DFT results

compound	symmetry	system	theory	remark	result
SiOCH, modeled as methylated amorphous SiO2 with 2.8 Si-CH3 and 1.4 OH per nm²	-	reaction O-H* + Si2H6 → O-SiH3* + SiH4, cell footprint 1.45 nm², gas pressure set to 10 Pa	transition-state theory on HSE06-D3(BJ)//r²SCAN+rVV10	r2SCAN+rVV10 missed its lab check on sticking probabilities; one patch of a glass that a learned potential made; the slab may have a lower form; with estimated vibrations	log10 of the forward rate constant from the adsorbed state (s⁻¹) at 250 °C -5.9
α-Ti	P6_3/mmc, no. 194	diffusion of titanium-site silver via titanium vacancies, path: the lowest for long-range travel within one plane	r²SCAN	a rival form or path lies close; the same calculation in PBEsol missed its lab check	pressure derivative of the migration barrier, dE_m/dP 0.4 Å^3; dE_m/dε for in-plane biaxial strain, (001) plane (ε > 0 in tension) -37 meV/%; lowest (signed) strain coefficient of the migration energy among orientations, under uniaxial tension along [100] -52 meV/%; max. dE_m/dε over orientations (uniaxial stress ∥ [100], tensile ε > 0) 70 meV/%